RPBE predicts that intergranular diffusion of Al along the Σ5 (310)[001] symmetrical tilt boundary in fcc Cu (remark: the same calculation in r2SCAN missed its lab check; may depend on the cell's width) has an activation energy for diffusion along [1-30] (including any defect formation energy) of 0.96 eV, a minimum activation energy over directions, referenced to bulk diffusion of -0.93 eV and an activation energy of the triple product sδD_gb minus that of bulk diffusion (easiest direction) of -1.03 eV.